Relaxed structures from a DFT study of As on N's site at the threading edge (a-type) dislocation in GaN (P63mc)

They can include metastable forms and reference structures, such as a clean host or a free molecule. Learned potentials proposed many of the starting structures, and made any amorphous part.

The defect in the dipole's cell (AsGa340N339, charge +2), relaxed in r2SCAN:
680
Lattice="27.1075 0 -0.0001 1.6682 27.6389 -0.0003 0 0 10.3674" pbc="T T T"
Ga 19.437 0.184 0
Ga 22.796 0.18 -0.001
Ga 16.021 0.366 0
Ga 26.209 0.357 0.002
Ga 2.51 0.547 0.001
Ga 5.901 0.707 -0.001
Ga 19.644 11.191 0.002
Ga 22.712 11.152 0.003
Ga 25.773 11.235 0.001
Ga 21.188 13.928 0.007
Ga 24.23 13.955 0.005
Ga 18.186 14.094 0.004
Ga 27.232 14.156 0
Ga 22.705 16.661 0.008
Ga 19.757 16.833 0.009
Ga 25.693 16.859 0.005
Ga 16.766 17.05 0.001
Ga 24.108 19.551 -0.001
Ga 18.415 19.784 0.01
Ga 27.02 19.865 -0.001
Ga 2.965 20.047 0
Ga 15.39 19.979 0.003
Ga 12.313 20.111 -0.001
Ga 28.238 22.698 -0.001
Ga 22.808 25.023 0.014
Ga 19.236 25.271 0.004
Ga 26.286 25.253 0.007
Ga 2.58 25.452 0.002
Ga 5.928 25.596 -0.001
As 21.511 20.871 1.826
N 21.159 8.387 1.948
N 24.291 8.407 1.947
N 18.037 8.458 1.947
N 27.404 8.523 1.944
N 14.952 8.608 1.943
N 3.337 8.739 1.935
N 11.938 8.819 1.929
N 6.166 9.148 1.887
N 9.122 9.204 1.879
N 19.65 11.214 1.943
N 22.708 11.171 1.943
N 25.759 11.255 1.94
N 16.629 11.372 1.942
N 1.658 11.46 1.936
N 13.633 11.565 1.934
N 4.591 11.775 1.92
N 10.698 11.838 1.916
N 7.638 11.928 1.911
N 21.191 13.956 1.94
N 24.212 13.978 1.937
N 18.211 14.141 1.944
N 27.204 14.183 1.938
N 15.218 14.326 1.939
N 3.061 14.461 1.932
N 12.238 14.538 1.931
N 6.102 14.629 1.927
N 9.187 14.652 1.926
N 22.69 16.681 1.933
N 19.791 16.909 1.95
N 25.663 16.877 1.938
N 16.793 17.082 1.941
N 1.518 17.172 1.939
N 4.559 17.347 1.936
N 13.79 17.269 1.939
N 7.645 17.417 1.935
N 10.735 17.389 1.936
N 24.029 19.505 1.932
N 26.982 19.872 1.941
N 15.421 19.994 1.946
N 2.95 20.053 1.942
N 12.327 20.119 1.943
N 6.067 20.153 1.942
N 9.202 20.175 1.942
N 20.351 22.381 1.892
N 25.006 22.467 1.948
N 17.22 22.651 1.943
N 14.03 22.807 1.95
N 19.432 0.136 1.969
N 22.779 0.134 1.97
N 16.04 0.307 1.964
N 26.199 0.314 1.965
N 2.505 0.509 1.963
N 12.64 0.521 1.962
N 5.9 0.683 1.967
N 9.257 0.692 1.967
N 17.811 2.922 1.96
N 21.119 2.865 1.961
N 24.435 2.905 1.962
N 0.707 3.055 1.961
N 14.451 3.081 1.96
N 4.126 3.255 1.965
N 11.043 3.29 1.964
N 7.588 3.464 1.978
N 19.513 5.63 1.955
N 22.76 5.613 1.955
N 16.253 5.724 1.955
N 26.032 5.679 1.957
N 2.254 5.837 1.96
N 12.94 5.896 1.957
N 5.674 6.109 1.971
N 9.524 6.174 1.967
N 18.473 19.809 1.953
N 28.248 22.686 1.952
N 4.377 22.831 1.951
N 7.606 22.904 1.951
N 10.824 22.895 1.95
N 22.758 24.943 1.986
N 19.283 25.156 1.967
N 26.276 25.212 1.97
N 2.575 25.418 1.961
N 15.873 25.406 1.959
N 5.925 25.572 1.959
N 9.235 25.627 1.959
N 12.537 25.568 1.959
Ga 19.455 2.01 2.59
Ga 22.781 2.005 2.591
Ga 16.094 2.162 2.589
Ga 26.159 2.155 2.592
Ga 2.458 2.346 2.594
Ga 12.7 2.366 2.591
Ga 5.887 2.538 2.597
Ga 9.285 2.552 2.595
Ga 21.132 4.717 2.589
Ga 17.86 4.775 2.588
Ga 24.41 4.754 2.59
Ga 0.627 4.89 2.591
Ga 14.551 4.924 2.587
Ga 4.018 5.087 2.596
Ga 11.164 5.13 2.591
Ga 7.573 5.325 2.632
Ga 19.576 7.472 2.591
Ga 22.733 7.454 2.592
Ga 25.889 7.517 2.592
Ga 16.439 7.565 2.59
Ga 1.906 7.658 2.592
Ga 13.348 7.719 2.588
Ga 4.937 7.871 2.592
Ga 10.348 7.927 2.587
Ga 21.168 10.217 2.595
Ga 24.261 10.236 2.594
Ga 18.091 10.292 2.593
Ga 15.06 10.45 2.589
Ga 27.33 10.356 2.591
Ga 3.234 10.575 2.586
Ga 12.065 10.655 2.582
Ga 6.152 10.941 2.583
Ga 9.149 10.984 2.58
Ga 19.65 13.029 2.598
Ga 22.712 12.982 2.599
Ga 25.772 13.073 2.593
Ga 16.647 13.207 2.59
Ga 1.667 13.292 2.588
Ga 13.655 13.402 2.585
Ga 4.628 13.585 2.586
Ga 10.682 13.642 2.584
Ga 7.65 13.722 2.584
Ga 21.18 15.739 2.61
Ga 24.257 15.765 2.6
Ga 18.206 15.963 2.594
Ga 27.24 16.003 2.594
Ga 15.222 16.158 2.591
Ga 3.093 16.284 2.588
Ga 6.121 16.443 2.587
Ga 12.224 16.359 2.587
Ga 9.182 16.465 2.586
Ga 19.855 18.701 2.637
Ga 25.654 18.677 2.599
Ga 16.854 18.903 2.595
Ga 1.484 19.002 2.591
Ga 13.824 19.097 2.589
Ga 4.54 19.171 2.588
Ga 7.64 19.241 2.587
Ga 10.745 19.214 2.587
Ga 18.671 21.621 2.617
Ga 26.731 21.691 2.597
Ga 15.562 21.823 2.59
Ga 2.809 21.878 2.589
Ga 6.012 21.982 2.587
Ga 9.209 22.006 2.587
Ga 12.394 21.951 2.587
Ga 20.953 24.227 2.598
Ga 24.636 24.272 2.606
Ga 17.484 24.474 2.589
Ga 28.05 24.506 2.593
Ga 14.152 24.641 2.587
Ga 4.292 24.662 2.589
Ga 7.591 24.74 2.588
Ga 10.866 24.733 2.588
Ga 22.773 26.875 2.594
Ga 19.362 27.033 2.588
Ga 26.208 27.054 2.594
Ga 15.95 27.246 2.59
Ga 2.515 27.251 2.593
Ga 5.904 27.413 2.591
Ga 12.577 27.415 2.589
Ga 9.245 27.474 2.59
Ga 7.66 8.441 2.712
Ga 22.753 18.377 2.684
Ga 23.757 21.264 2.71
N 21.133 4.728 4.547
N 17.864 4.786 4.547
N 24.409 4.771 4.548
N 0.621 4.914 4.548
N 14.559 4.941 4.546
N 19.579 7.472 4.539
N 22.731 7.457 4.539
N 25.882 7.519 4.536
N 16.451 7.559 4.535
N 1.889 7.652 4.53
N 13.373 7.705 4.527
N 4.908 7.848 4.52
N 10.389 7.898 4.514
N 7.669 8.147 4.506
N 21.168 10.212 4.536
N 24.264 10.232 4.535
N 18.088 10.28 4.534
N 27.336 10.344 4.531
N 15.056 10.429 4.53
N 3.245 10.557 4.525
N 12.062 10.636 4.521
N 6.17 10.896 4.501
N 9.138 10.944 4.496
N 19.643 13.02 4.534
N 22.715 12.979 4.535
N 25.783 13.062 4.53
N 16.632 13.181 4.53
N 1.684 13.274 4.527
N 13.643 13.383 4.527
N 4.646 13.561 4.518
N 10.67 13.621 4.515
N 7.653 13.701 4.511
N 21.182 15.738 4.534
N 24.255 15.766 4.526
N 18.188 15.928 4.527
N 27.246 15.992 4.531
N 15.216 16.143 4.533
N 3.106 16.266 4.527
N 12.217 16.342 4.526
N 6.128 16.428 4.523
N 9.18 16.452 4.523
N 19.812 18.656 4.548
N 25.643 18.681 4.522
N 16.863 18.901 4.533
N 1.486 18.988 4.532
N 13.827 19.087 4.534
N 4.542 19.162 4.532
N 7.642 19.235 4.532
N 10.747 19.206 4.532
N 18.835 21.615 4.548
N 15.618 21.817 4.547
N 2.794 21.881 4.545
N 6.009 21.986 4.542
N 9.216 22.009 4.542
N 12.416 21.95 4.543
N 20.959 24.221 4.546
N 10.873 24.743 4.549
N 7.593 24.754 4.549
N 19.455 2.025 4.555
N 22.783 2.025 4.555
N 16.095 2.187 4.55
N 26.159 2.186 4.553
N 2.457 2.379 4.556
N 12.703 2.39 4.555
N 5.889 2.561 4.565
N 9.287 2.57 4.564
N 4.014 5.115 4.557
N 11.172 5.152 4.554
N 7.583 5.335 4.589
N 22.698 18.428 4.552
N 23.573 21.293 4.575
N 26.686 21.69 4.554
N 24.608 24.303 4.57
N 17.513 24.479 4.554
N 28.035 24.528 4.557
N 14.168 24.65 4.551
N 4.286 24.681 4.551
N 22.772 26.886 4.567
N 19.362 27.062 4.551
N 26.205 27.085 4.559
N 2.512 27.282 4.555
N 15.958 27.266 4.553
N 5.905 27.438 4.556
N 12.582 27.432 4.555
N 9.248 27.492 4.556
Ga 19.436 0.181 5.185
Ga 22.797 0.181 5.185
Ga 16.024 0.361 5.184
Ga 26.21 0.357 5.186
Ga 2.51 0.547 5.184
Ga 12.631 0.558 5.183
Ga 5.902 0.707 5.183
Ga 9.254 0.715 5.182
Ga 21.123 2.892 5.18
Ga 24.443 2.938 5.181
Ga 17.808 2.953 5.179
Ga 0.711 3.091 5.181
Ga 14.445 3.118 5.178
Ga 4.129 3.292 5.181
Ga 11.039 3.327 5.178
Ga 7.587 3.476 5.181
Ga 19.515 5.639 5.178
Ga 22.762 5.625 5.179
Ga 16.255 5.734 5.174
Ga 26.032 5.694 5.177
Ga 2.25 5.852 5.173
Ga 12.942 5.908 5.167
Ga 5.676 6.134 5.168
Ga 9.513 6.208 5.162
Ga 18.037 8.444 5.181
Ga 21.159 8.378 5.183
Ga 24.293 8.398 5.182
Ga 27.405 8.51 5.181
Ga 14.955 8.587 5.178
Ga 3.335 8.719 5.179
Ga 11.947 8.795 5.174
Ga 6.205 9.091 5.158
Ga 9.098 9.148 5.152
Ga 22.712 11.149 5.188
Ga 19.643 11.187 5.187
Ga 25.774 11.232 5.185
Ga 16.613 11.337 5.181
Ga 1.675 11.436 5.179
Ga 13.621 11.537 5.176
Ga 4.618 11.744 5.172
Ga 10.679 11.807 5.17
Ga 7.642 11.901 5.168
Ga 21.187 13.917 5.198
Ga 24.235 13.946 5.194
Ga 18.179 14.083 5.188
Ga 27.232 14.157 5.184
Ga 15.194 14.293 5.181
Ga 3.09 14.434 5.178
Ga 12.216 14.512 5.177
Ga 6.115 14.609 5.175
Ga 9.18 14.633 5.175
Ga 22.72 16.615 5.219
Ga 19.733 16.785 5.203
Ga 25.69 16.865 5.193
Ga 1.545 17.148 5.183
Ga 16.765 17.051 5.192
Ga 13.767 17.246 5.183
Ga 4.574 17.33 5.18
Ga 7.647 17.405 5.178
Ga 10.724 17.374 5.179
Ga 24.106 19.584 5.183
Ga 18.416 19.795 5.207
Ga 27.014 19.862 5.185
Ga 2.962 20.046 5.183
Ga 15.397 19.978 5.188
Ga 6.071 20.149 5.181
Ga 12.316 20.111 5.182
Ga 9.199 20.171 5.18
Ga 24.944 22.47 5.185
Ga 17.249 22.665 5.205
Ga 28.238 22.698 5.181
Ga 4.377 22.844 5.182
Ga 14.04 22.814 5.185
Ga 7.607 22.914 5.181
Ga 10.825 22.903 5.182
Ga 22.807 25.02 5.201
Ga 19.245 25.254 5.198
Ga 26.287 25.255 5.192
Ga 15.863 25.439 5.186
Ga 2.58 25.452 5.186
Ga 5.928 25.596 5.183
Ga 9.234 25.646 5.182
Ga 12.532 25.59 5.182
Ga 20.366 22.568 5.314
Ga 21.323 19.337 5.426
N 16.031 0.327 7.146
N 26.2 0.316 7.149
N 2.505 0.51 7.147
N 12.639 0.522 7.146
N 17.81 2.927 7.144
N 21.12 2.87 7.144
N 24.436 2.908 7.145
N 0.708 3.056 7.145
N 14.447 3.087 7.143
N 4.127 3.255 7.149
N 11.042 3.29 7.147
N 19.513 5.631 7.139
N 22.761 5.614 7.139
N 16.252 5.725 7.139
N 26.033 5.68 7.14
N 2.255 5.837 7.143
N 12.937 5.897 7.141
N 21.159 8.386 7.132
N 24.292 8.406 7.131
N 18.037 8.456 7.13
N 27.405 8.521 7.128
N 14.95 8.605 7.126
N 3.338 8.739 7.119
N 11.937 8.819 7.112
N 6.166 9.147 7.071
N 9.122 9.203 7.063
N 19.649 11.209 7.127
N 22.709 11.168 7.127
N 25.762 11.251 7.124
N 16.623 11.361 7.125
N 1.659 11.459 7.12
N 13.632 11.563 7.118
N 4.591 11.774 7.103
N 10.697 11.837 7.099
N 7.637 11.927 7.095
N 21.191 13.949 7.127
N 24.221 13.971 7.124
N 18.192 14.111 7.127
N 27.208 14.18 7.121
N 15.213 14.322 7.123
N 3.064 14.46 7.116
N 12.235 14.537 7.114
N 6.102 14.628 7.11
N 9.186 14.651 7.11
N 22.715 16.653 7.125
N 19.738 16.819 7.125
N 25.672 16.878 7.124
N 16.781 17.08 7.132
N 1.525 17.172 7.123
N 4.562 17.347 7.119
N 13.782 17.269 7.123
N 7.645 17.417 7.118
N 10.732 17.389 7.119
N 24.12 19.52 7.093
N 18.405 19.812 7.124
N 27.021 19.876 7.126
N 15.393 19.995 7.127
N 2.964 20.056 7.124
N 12.318 20.121 7.126
N 6.072 20.154 7.125
N 9.201 20.176 7.125
N 20.462 22.465 7.138
N 24.999 22.483 7.135
N 17.264 22.638 7.144
N 28.252 22.692 7.134
N 4.379 22.833 7.135
N 14.043 22.805 7.136
N 7.608 22.905 7.134
N 10.827 22.896 7.134
N 2.576 25.42 7.145
N 15.877 25.404 7.145
N 5.926 25.573 7.143
N 9.235 25.627 7.143
N 12.539 25.568 7.143
N 19.433 0.15 7.153
N 22.782 0.142 7.154
N 5.901 0.683 7.151
N 9.257 0.692 7.151
N 7.588 3.464 7.162
N 5.674 6.108 7.154
N 9.523 6.174 7.151
N 21.315 19.539 7.242
N 22.767 24.972 7.172
N 19.267 25.217 7.155
N 26.274 25.214 7.156
Ga 18.838 21.619 7.724
Ga 19.456 2.017 7.773
Ga 22.782 2.009 7.774
Ga 16.089 2.172 7.772
Ga 26.16 2.156 7.776
Ga 2.458 2.346 7.778
Ga 12.699 2.367 7.775
Ga 5.887 2.538 7.78
Ga 9.285 2.552 7.779
Ga 21.133 4.719 7.773
Ga 17.86 4.778 7.772
Ga 24.411 4.755 7.773
Ga 0.627 4.89 7.774
Ga 14.548 4.927 7.77
Ga 4.019 5.087 7.78
Ga 11.163 5.13 7.775
Ga 7.573 5.325 7.816
Ga 19.576 7.473 7.775
Ga 22.733 7.455 7.776
Ga 25.89 7.517 7.776
Ga 16.439 7.565 7.774
Ga 1.906 7.658 7.776
Ga 13.346 7.718 7.772
Ga 4.937 7.87 7.776
Ga 10.347 7.927 7.77
Ga 21.169 10.216 7.779
Ga 24.262 10.236 7.778
Ga 18.089 10.29 7.777
Ga 15.055 10.444 7.773
Ga 27.331 10.354 7.775
Ga 3.235 10.574 7.77
Ga 12.064 10.654 7.766
Ga 6.152 10.94 7.767
Ga 9.148 10.983 7.764
Ga 19.648 13.026 7.781
Ga 22.715 12.982 7.782
Ga 25.776 13.069 7.778
Ga 16.635 13.192 7.776
Ga 1.669 13.291 7.771
Ga 13.651 13.4 7.769
Ga 4.629 13.584 7.77
Ga 10.68 13.641 7.768
Ga 7.649 13.721 7.768
Ga 21.184 15.744 7.79
Ga 24.258 15.766 7.79
Ga 18.183 15.928 7.785
Ga 27.245 16.002 7.775
Ga 15.213 16.157 7.773
Ga 3.097 16.283 7.772
Ga 6.122 16.442 7.771
Ga 12.22 16.357 7.771
Ga 9.18 16.465 7.77
Ga 22.73 18.43 7.775
Ga 19.759 18.635 7.765
Ga 25.683 18.681 7.783
Ga 16.831 18.917 7.778
Ga 1.504 19.002 7.776
Ga 13.812 19.098 7.773
Ga 4.548 19.172 7.772
Ga 7.641 19.241 7.771
Ga 10.741 19.215 7.771
Ga 26.745 21.691 7.779
Ga 15.594 21.822 7.763
Ga 2.812 21.879 7.771
Ga 6.014 21.983 7.77
Ga 9.212 22.006 7.77
Ga 12.402 21.951 7.768
Ga 20.942 24.208 7.75
Ga 24.62 24.284 7.789
Ga 17.505 24.47 7.762
Ga 28.049 24.511 7.776
Ga 14.157 24.64 7.769
Ga 4.292 24.663 7.773
Ga 7.592 24.741 7.772
Ga 10.867 24.733 7.771
Ga 22.772 26.88 7.774
Ga 19.354 27.056 7.768
Ga 26.207 27.057 7.777
Ga 15.953 27.246 7.771
Ga 2.515 27.252 7.776
Ga 5.904 27.414 7.775
Ga 12.578 27.414 7.773
Ga 9.246 27.474 7.774
Ga 7.66 8.44 7.895
Ga 23.833 21.2 7.87
N 19.455 2.027 9.739
N 22.783 2.025 9.74
N 16.093 2.191 9.736
N 26.158 2.185 9.737
N 2.457 2.379 9.74
N 12.703 2.392 9.738
N 5.889 2.561 9.749
N 9.287 2.571 9.748
N 21.133 4.729 9.732
N 17.864 4.788 9.731
N 24.409 4.771 9.732
N 0.621 4.914 9.732
N 14.559 4.943 9.73
N 4.014 5.115 9.741
N 11.172 5.153 9.738
N 19.579 7.473 9.723
N 22.731 7.458 9.723
N 25.882 7.519 9.72
N 16.451 7.56 9.718
N 1.889 7.653 9.714
N 13.373 7.706 9.711
N 4.908 7.848 9.704
N 10.389 7.898 9.697
N 7.669 8.147 9.69
N 21.168 10.214 9.72
N 24.263 10.233 9.719
N 18.088 10.282 9.718
N 27.335 10.345 9.715
N 15.057 10.43 9.715
N 3.245 10.557 9.709
N 12.062 10.636 9.705
N 6.17 10.896 9.685
N 9.138 10.944 9.68
N 19.644 13.023 9.719
N 22.714 12.982 9.719
N 25.781 13.065 9.716
N 16.636 13.186 9.718
N 1.684 13.274 9.711
N 13.644 13.382 9.711
N 4.646 13.561 9.701
N 10.67 13.62 9.699
N 7.653 13.701 9.695
N 21.181 15.748 9.721
N 24.246 15.777 9.721
N 18.203 15.941 9.727
N 27.248 15.989 9.713
N 15.216 16.142 9.716
N 3.107 16.265 9.711
N 12.216 16.342 9.711
N 6.128 16.428 9.707
N 9.18 16.452 9.707
N 22.714 18.441 9.704
N 19.792 18.663 9.705
N 25.658 18.678 9.716
N 16.852 18.902 9.727
N 1.492 18.988 9.719
N 13.822 19.086 9.72
N 4.544 19.162 9.717
N 7.642 19.234 9.716
N 10.745 19.206 9.717
N 23.593 21.265 9.696
N 18.788 21.602 9.703
N 26.688 21.691 9.736
N 15.6 21.815 9.725
N 2.794 21.881 9.729
N 12.41 21.95 9.725
N 6.009 21.986 9.726
N 9.214 22.008 9.725
N 20.946 24.247 9.741
N 17.512 24.482 9.739
N 28.035 24.527 9.741
N 4.286 24.681 9.735
N 10.872 24.744 9.733
N 14.166 24.651 9.735
N 7.592 24.754 9.733
N 19.359 27.075 9.74
N 26.203 27.084 9.743
N 2.512 27.282 9.739
N 15.957 27.268 9.737
N 5.905 27.438 9.74
N 12.581 27.433 9.739
N 9.248 27.493 9.739
N 7.583 5.335 9.773
N 24.602 24.3 9.758
N 22.771 26.887 9.752
Ga 21.351 19.652 10.055
Ga 9.513 6.208 10.346
Ga 6.205 9.091 10.342
Ga 9.098 9.148 10.335
Ga 20.266 22.601 10.336
Ga 12.63 0.559 10.365
Ga 9.254 0.716 10.366
Ga 21.123 2.893 10.364
Ga 24.443 2.938 10.364
Ga 17.808 2.954 10.363
Ga 0.711 3.091 10.365
Ga 14.444 3.119 10.362
Ga 4.128 3.292 10.365
Ga 11.039 3.327 10.361
Ga 7.587 3.476 10.365
Ga 19.515 5.64 10.362
Ga 22.762 5.625 10.363
Ga 16.255 5.735 10.358
Ga 26.032 5.694 10.361
Ga 2.25 5.853 10.357
Ga 12.942 5.909 10.351
Ga 5.676 6.134 10.352
Ga 18.037 8.445 10.364
Ga 21.159 8.379 10.366
Ga 24.293 8.399 10.366
Ga 27.404 8.51 10.365
Ga 14.955 8.588 10.362
Ga 3.335 8.719 10.363
Ga 11.947 8.795 10.358
Ga 16.615 11.341 10.366
Ga 1.675 11.435 10.363
Ga 13.622 11.537 10.36
Ga 4.618 11.744 10.356
Ga 10.679 11.807 10.354
Ga 7.642 11.901 10.352
Ga 15.195 14.294 10.364
Ga 3.09 14.434 10.362
Ga 12.217 14.511 10.361
Ga 6.115 14.609 10.359
Ga 9.18 14.633 10.358
Ga 1.546 17.148 10.366
Ga 13.767 17.245 10.366
Ga 4.575 17.33 10.364
Ga 7.647 17.405 10.362
Ga 10.724 17.374 10.363
Ga 6.072 20.15 10.365
Ga 9.198 20.171 10.365
Ga 24.938 22.463 10.358
Ga 17.221 22.663 10.355
Ga 4.376 22.844 10.366
Ga 14.03 22.815 10.363
Ga 7.606 22.914 10.365
Ga 10.822 22.903 10.364
Ga 15.86 25.442 10.365
Ga 9.233 25.647 10.365
Ga 12.531 25.591 10.365
